Simulation summary

CAM-B3LYP predicts that tetragonal HfZr₂SiO₈ in I4̄2m, No. 121 (external pressure of 5 GPa) has a mean atomic volume of 10 Å3/atom.